Simulation summary

* α-cristobalite SiO2(101) with 4.9 single silanols per nm², band of the rock of CH2 bonded to C and N (mixed with the rock of CH3 bonded to C; the 3rd highest in wavenumber of 3 such; 3 modes per cell) at the reacting site after the step O-H* + Hf(NEt2)4 → O-Hf(NEt2)3* + HNEt2, 1.6 nm² cell: rev-vdW-DF2 (remark: such values missed their lab check in r2SCAN+rVV10; the product may have lower forms) harmonic freq. (intensity-weighted avg.) 761 cm⁻¹